Simulation summary

| formula | system | functional | remark | result |
|---|---|---|---|---|
| reaction Mo(C6H6)* → Mo* + C6H6* on Si-terminated hexagonal MoSi2(10-11) | - | harmonic transition-state theory on r2SCAN+rVV10//rev-vdW-DF2 | the same calculation in rev-vdW-DF2 missed its lab check on barriers; the saddle has no imaginary mode on a rigid slab; a much lower path may exist; DFT didn't follow the whole path | log10 of the forward rate constant in s⁻¹ (200 °C) -17.9; log10 of the forward rate constant in s⁻¹ (300 °C) -12.6; log10 of the forward rate constant in s⁻¹ (400 °C) -8.8; log10 of the backward rate constant in s⁻¹ (300 °C, per site at unit coverages) 5.7 |
| the reaction CH2CCHCCH2* + O* → CH2CCHCCH* + OH* on Mo(111) | - | harmonic transition-state theory on optB88-vdW//rev-vdW-DF2 | the same calculation in rev-vdW-DF2 missed its lab check on barriers | log10 of the forward rate constant in s⁻¹ (200 °C, per site at unit coverages) 0.9; log10 of the forward rate constant in s⁻¹ (300 °C, per site at unit coverages) 3.1; log10 of the forward rate constant in s⁻¹ (400 °C, per site at unit coverages) 4.6; log10 of the backward rate constant in s⁻¹ (300 °C, per site at unit coverages) 6.3 |
| the reaction Ti(NH)Cl3* → TiNCl3* + H* on N/Ti-terminated TiN(100) | - | harmonic transition-state theory on r2SCAN+rVV10//rev-vdW-DF2 | the same calculation in rev-vdW-DF2 missed its lab check on barriers | log10 of the forward rate constant in s⁻¹ (200 °C) -3.1; log10 of the forward rate constant in s⁻¹ (300 °C) -0.4; log10 of the forward rate constant in s⁻¹ (400 °C) 1.5; log10 of the backward rate constant in s⁻¹ (300 °C, per site at unit coverages) 6.5 |
| the reaction C2H6* → 2 CH3* on Hf/N-terminated HfN(100) | - | harmonic transition-state theory on rev-vdW-DF2 | this method missed its lab check on barriers; the program warned about an electronic state | log10 of the forward rate constant in s⁻¹ (200 °C) -10.0; log10 of the forward rate constant in s⁻¹ (300 °C) -6.1; log10 of the forward rate constant in s⁻¹ (400 °C) -3.3; log10 of the backward rate constant in s⁻¹ (300 °C, per site at unit coverages) -12.4; log10 of the reaction probability per collision from the gas (300 °C) -18.3 |
| the reaction MoNF4* + H* → MoNF3* + HF* on Mo/N-terminated β-Mo2N(001) | - | harmonic transition-state theory on optB88-vdW//rev-vdW-DF2 | the same calculation in rev-vdW-DF2 missed its lab check on barriers | log10 of the forward rate constant in s⁻¹ (200 °C, per site at unit coverages) -3.0; log10 of the forward rate constant in s⁻¹ (300 °C, per site at unit coverages) 0.0; log10 of the forward rate constant in s⁻¹ (400 °C, per site at unit coverages) 2.1; log10 of the backward rate constant in s⁻¹ (300 °C, per site at unit coverages) 7.8 |
| O2* dissociation into 2 O* on the Al/Sc-terminated Al3Sc(111) surface | - | harmonic transition-state theory on optB88-vdW//rev-vdW-DF2 | the same calculation in rev-vdW-DF2 missed its lab check on barriers; it probably has a faster way to split | log10 of the forward rate constant in s⁻¹ (200 °C) 13.0; log10 of the forward rate constant in s⁻¹ (300 °C) 13.0; log10 of the forward rate constant in s⁻¹ (400 °C) 13.0; log10 of the backward rate constant in s⁻¹ (300 °C, per site at unit coverages) -35.6; log10 of the reaction probability per collision from the gas (300 °C) 0.0 |
| CHC(ads) → C2(ads) + H(ads) on Si-terminated Mo3Si(110) | - | harmonic transition-state theory on rev-vdW-DF2 | this method missed its lab check on barriers | log10 of the forward rate constant in s⁻¹ (200 °C) 4.4; log10 of the forward rate constant in s⁻¹ (300 °C) 6.0; log10 of the forward rate constant in s⁻¹ (400 °C) 7.1; log10 of the backward rate constant in s⁻¹ (300 °C, per site at unit coverages) 9.5 |
| decomposition step of surface-bound cyclic C(CCH3)CCHCHCH to cyclic C(CCH2)CCHCHCH plus adsorbed H on Al/Ni-terminated NiAl(110) | - | harmonic transition-state theory on optB88-vdW//rev-vdW-DF2 | the same calculation in rev-vdW-DF2 missed its lab check on barriers | log10 of the forward rate constant in s⁻¹ (200 °C) 6.5; log10 of the forward rate constant in s⁻¹ (300 °C) 7.6; log10 of the forward rate constant in s⁻¹ (400 °C) 8.4; log10 of the backward rate constant in s⁻¹ (300 °C, per site at unit coverages) 7.9 |
| Ru(CH2C(CH)CH2)* → Ru* + CH2C(CH)CH2* on Ru(10-11) | - | harmonic transition-state theory on r2SCAN+rVV10//rev-vdW-DF2 | the same calculation in rev-vdW-DF2 missed its lab check on barriers; the saddle is mainly another motion than the bond's breaking | log10 of the forward rate constant in s⁻¹ (200 °C) 3.9; log10 of the forward rate constant in s⁻¹ (300 °C) 5.5; log10 of the forward rate constant in s⁻¹ (400 °C) 6.7; log10 of the backward rate constant in s⁻¹ (300 °C, per site at unit coverages) 5.9 |
| cleavage of SiF2CH3* into CH3* and SiF2* on δ-Ni2Si(100) terminated by Ni (axis convention b < a < c) | - | harmonic transition-state theory on optB88-vdW//rev-vdW-DF2 | the same calculation in rev-vdW-DF2 missed its lab check on barriers; no saddle was found on the path | log10 of the forward rate constant in s⁻¹ (200 °C) 8.1; log10 of the forward rate constant in s⁻¹ (300 °C) 9.1; log10 of the forward rate constant in s⁻¹ (400 °C) 9.9; log10 of the backward rate constant in s⁻¹ (300 °C, per site at unit coverages) 12.1 |
| surface reaction Ir(CH2CHCH2)(CO)_ads → Ir(CH2CHCH2)_ads + CO_ads at the Al/Ir-terminated (110) surface of IrAl | - | harmonic transition-state theory on r2SCAN+rVV10//rev-vdW-DF2 | the same calculation in rev-vdW-DF2 missed its lab check on barriers | log10 of the forward rate constant in s⁻¹ (200 °C) 5.2; log10 of the forward rate constant in s⁻¹ (300 °C) 6.5; log10 of the forward rate constant in s⁻¹ (400 °C) 7.4; log10 of the backward rate constant in s⁻¹ (300 °C, per site at unit coverages) 6.0 |
| reaction TiCpCl3* → Ti(cyclo[CCHCHCHCH])Cl3* + H* on Si-terminated C54-TiSi2(111) precovered with 8.8 Cl per nm² | surface cell area 1.36 nm² | harmonic transition-state theory on RPBE//rev-vdW-DF2 | the surface itself rearranges; the layer rearranges into a lower form than its reference; the barrier may be too high, as the path starts above the reactants' lowest state; counts from the reactant's rearranged layer; the top may be too high, as its layer is in a higher form than the reactant's; the search may have missed a lower arrangement of the layer; may include a further rebuilding of the surface; may be too fast, as any rise to the separated fragments isn't counted; the reactant is unbound in this method, so this means little | log10 of the forward rate constant in s⁻¹ (200 °C) -24.0; log10 of the forward rate constant in s⁻¹ (300 °C) -17.6; log10 of the forward rate constant in s⁻¹ (400 °C) -13.2 |
| CH3N(CH)CHCH(O)N(CH3)CH3* dissociation to CH3N(C)CHCH(O)N(CH3)CH3* + H* at the (0001) surface of cobalt | - | harmonic transition-state theory on r2SCAN+rVV10//rev-vdW-DF2 | the same calculation in rev-vdW-DF2 missed its lab check on barriers | log10 of the forward rate constant in s⁻¹ (200 °C) 7.7; log10 of the forward rate constant in s⁻¹ (300 °C) 8.7; log10 of the forward rate constant in s⁻¹ (400 °C) 9.4; log10 of the backward rate constant in s⁻¹ (300 °C, per site at unit coverages) 7.5 |
| splitting of CCCCC* into CCC* and C2* on Al-terminated γ-TiAl(110) | - | harmonic transition-state theory on rev-vdW-DF2 | this method missed its lab check on barriers; the saddle has no imaginary mode on a rigid slab; the barrier may be too low, as DFT didn't follow the whole path | log10 of the forward rate constant in s⁻¹ (200 °C) -0.5; log10 of the forward rate constant in s⁻¹ (300 °C) 2.0; log10 of the forward rate constant in s⁻¹ (400 °C) 3.7; log10 of the backward rate constant in s⁻¹ (300 °C, per site at unit coverages) 2.7 |
| bond scission of adsorbed CH2NH that gives CH2* and NH* on the Si-terminated (111) surface of CoSi2 | - | harmonic transition-state theory on rev-vdW-DF2 | this method missed its lab check on barriers; the barrier may be too low, as DFT didn't follow the whole path | log10 of the forward rate constant in s⁻¹ (200 °C) 2.4; log10 of the forward rate constant in s⁻¹ (300 °C) 4.4; log10 of the forward rate constant in s⁻¹ (400 °C) 5.7; log10 of the backward rate constant in s⁻¹ (300 °C, per site at unit coverages) 6.0; log10 of the reaction probability per collision from the gas (300 °C) -0.3 |
| SiICH3(ads) → SiCH3(ads) + I(ads) on Si-terminated NbSi2(10-12) | - | harmonic transition-state theory on r2SCAN+rVV10//rev-vdW-DF2 | the same calculation in rev-vdW-DF2 missed its lab check on barriers | log10 of the forward rate constant in s⁻¹ (200 °C) 12.3; log10 of the forward rate constant in s⁻¹ (300 °C) 12.4; log10 of the forward rate constant in s⁻¹ (400 °C) 12.4; log10 of the backward rate constant in s⁻¹ (300 °C, per site at unit coverages) 3.3 |
| *CNH2 → *CNH + *H on the Si/Ti-terminated Ti5Si3(0001) facet | - | harmonic transition-state theory on r2SCAN+rVV10//rev-vdW-DF2 | the same calculation in rev-vdW-DF2 missed its lab check on barriers; run without spin, with rev-vdW-DF2's change with spin added; the program warned about an electronic state; the barrier may be too low, as DFT didn't follow the whole path | log10 of the forward rate constant in s⁻¹ (200 °C) 6.1; log10 of the forward rate constant in s⁻¹ (300 °C) 7.4; log10 of the forward rate constant in s⁻¹ (400 °C) 8.3; log10 of the backward rate constant in s⁻¹ (300 °C, per site at unit coverages) -6.5 |
| elementary step CH4* → CH3* + H* on the Si-terminated (011) surface of IrSi (axes b < a < c) | - | harmonic transition-state theory on optB88-vdW//rev-vdW-DF2 | the same calculation in rev-vdW-DF2 missed its lab check on barriers | log10 of the forward rate constant in s⁻¹ (200 °C) -1.5; log10 of the forward rate constant in s⁻¹ (300 °C) 0.5; log10 of the forward rate constant in s⁻¹ (400 °C) 2.0; log10 of the backward rate constant in s⁻¹ (300 °C, per site at unit coverages) -0.5; log10 of the reaction probability per collision from the gas (300 °C) -10.4 |
| CCHCO* dissociation into CHC* and CO* on Rh(111) | - | harmonic transition-state theory on rev-vdW-DF2 | this method missed its lab check on barriers | log10 of the forward rate constant in s⁻¹ (200 °C) 8.0; log10 of the forward rate constant in s⁻¹ (300 °C) 9.1; log10 of the forward rate constant in s⁻¹ (400 °C) 9.9; log10 of the backward rate constant in s⁻¹ (300 °C, per site at unit coverages) 2.1 |
| the reaction CH3OH* → CH2OH* + H* on N-terminated ε-TaN(10-11) | - | harmonic transition-state theory on RPBE//rev-vdW-DF2 | - | log10 of the forward rate constant in s⁻¹ (200 °C) 2.7; log10 of the forward rate constant in s⁻¹ (300 °C) 4.3; log10 of the forward rate constant in s⁻¹ (400 °C) 5.4; log10 of the backward rate constant in s⁻¹ (300 °C, per site at unit coverages) 1.3; log10 of the reaction probability per collision from the gas (300 °C) -5.0 |
| reaction chain-C6* → 2 CCC* on Ni/Si-terminated NiSi(111) | chain-C6: a chain of bare carbon atoms | harmonic transition-state theory on optB88-vdW//rev-vdW-DF2 | the same calculation in rev-vdW-DF2 missed its lab check on barriers; the surface itself rearranges; the barrier may be too low, as DFT didn't follow the whole path | log10 of the forward rate constant in s⁻¹ (200 °C) -2.1; log10 of the forward rate constant in s⁻¹ (300 °C) 0.6; log10 of the forward rate constant in s⁻¹ (400 °C) 2.6; log10 of the backward rate constant in s⁻¹ (300 °C, per site at unit coverages) -4.5 |
| the reaction Al(CH3CH(CH2)CH3)2* + RuCl2(CO)3* → Al(CH3CH(CH2)CH3)2Cl* + RuCl(CO)3* on Al-terminated RuAl(100) | - | harmonic transition-state theory on RPBE//rev-vdW-DF2 | - | log10 of the forward rate constant in s⁻¹ (200 °C, per site at unit coverages) 4.8; log10 of the forward rate constant in s⁻¹ (300 °C, per site at unit coverages) 6.2; log10 of the forward rate constant in s⁻¹ (400 °C, per site at unit coverages) 7.2; log10 of the backward rate constant in s⁻¹ (300 °C, per site at unit coverages) 0.3 |
| loss of one H from SiH3OC(CF3)(CHC(CF3)(O))* to form SiH2OC(CF3)(CHC(CF3)(O))* and H* on iridium (111) | - | harmonic transition-state theory on optB88-vdW//rev-vdW-DF2 | the same calculation in rev-vdW-DF2 missed its lab check on barriers; the path may rise further; it probably has a faster way to split; only an estimate, as no saddle converged | log10 of the forward rate constant in s⁻¹ (200 °C) 12.1; log10 of the forward rate constant in s⁻¹ (300 °C) 12.2; log10 of the forward rate constant in s⁻¹ (400 °C) 12.3; log10 of the reaction probability per collision from the gas (300 °C) -3.2 |
| scission of SiF3CH3* into SiF2CH3* and F* on Si-terminated MnP-type RhSi(011) (cell axes ordered b < a < c) | - | harmonic transition-state theory on optB88-vdW//rev-vdW-DF2 | the same calculation in rev-vdW-DF2 missed its lab check on barriers | log10 of the forward rate constant in s⁻¹ (200 °C) 3.6; log10 of the forward rate constant in s⁻¹ (300 °C) 5.0; log10 of the forward rate constant in s⁻¹ (400 °C) 6.0; log10 of the backward rate constant in s⁻¹ (300 °C, per site at unit coverages) 0.3; log10 of the reaction probability per collision from the gas (300 °C) -7.1 |
| reaction Pt(MeCp)* → Pt* + (MeCp)* on Si-terminated PtSi(011) (axes b < a < c) | - | harmonic transition-state theory on optB88-vdW//rev-vdW-DF2 | the same calculation in rev-vdW-DF2 missed its lab check on barriers; the saddle is mainly another motion than the bond's breaking | log10 of the forward rate constant in s⁻¹ (200 °C) 6.8; log10 of the forward rate constant in s⁻¹ (300 °C) 7.8; log10 of the forward rate constant in s⁻¹ (400 °C) 8.6; log10 of the backward rate constant in s⁻¹ (300 °C, per site at unit coverages) 11.3 |
| *CH3CCHC(CH3)O → *CH3CCHCCH3 + *O on the Al/Rh-terminated RhAl(110) facet | - | harmonic transition-state theory on optB88-vdW//rev-vdW-DF2 | the same calculation in rev-vdW-DF2 missed its lab check on barriers | log10 of the forward rate constant in s⁻¹ (200 °C) 8.5; log10 of the forward rate constant in s⁻¹ (300 °C) 9.2; log10 of the forward rate constant in s⁻¹ (400 °C) 9.7; log10 of the backward rate constant in s⁻¹ (300 °C, per site at unit coverages) 4.4 |
| CH3NCH2* dissociation to CH3NCH* + H* at the (111) surface of copper | - | harmonic transition-state theory on RPBE//rev-vdW-DF2 | - | log10 of the forward rate constant in s⁻¹ (200 °C) 0.9; log10 of the forward rate constant in s⁻¹ (300 °C) 2.9; log10 of the forward rate constant in s⁻¹ (400 °C) 4.4; log10 of the backward rate constant in s⁻¹ (300 °C, per site at unit coverages) 7.1; log10 of the reaction probability per collision from the gas (300 °C) -13.8 |
| SiH3Cl(ads) → SiH2Cl(ads) + H(ads) on Si-terminated NiSi2(111) | - | harmonic transition-state theory on r2SCAN+rVV10//rev-vdW-DF2 | the same calculation in rev-vdW-DF2 missed its lab check on barriers | log10 of the forward rate constant in s⁻¹ (200 °C) 6.4; log10 of the forward rate constant in s⁻¹ (300 °C) 7.3; log10 of the forward rate constant in s⁻¹ (400 °C) 7.9; log10 of the backward rate constant in s⁻¹ (300 °C, per site at unit coverages) -0.3; log10 of the reaction probability per collision from the gas (300 °C) -5.4 |
| bond scission of adsorbed Al(CH3)BrCl that gives AlBrCl* and CH3* on the Al-terminated (110) surface of Al3Ta | - | harmonic transition-state theory on RPBE//rev-vdW-DF2 | the saddle has no imaginary mode on a rigid slab | log10 of the forward rate constant in s⁻¹ (200 °C) 4.0; log10 of the forward rate constant in s⁻¹ (300 °C) 5.5; log10 of the forward rate constant in s⁻¹ (400 °C) 6.5; log10 of the backward rate constant in s⁻¹ (300 °C, per site at unit coverages) 9.1; log10 of the reaction probability per collision from the gas (300 °C) -2.3 |
| the reaction C2H5* → CH3* + CH2* on Co/Si-terminated CoSi(100) | - | harmonic transition-state theory on optB88-vdW//rev-vdW-DF2 | the same calculation in rev-vdW-DF2 missed its lab check on barriers | log10 of the forward rate constant in s⁻¹ (200 °C) -1.0; log10 of the forward rate constant in s⁻¹ (300 °C) 1.4; log10 of the forward rate constant in s⁻¹ (400 °C) 3.1; log10 of the backward rate constant in s⁻¹ (300 °C, per site at unit coverages) 3.1 |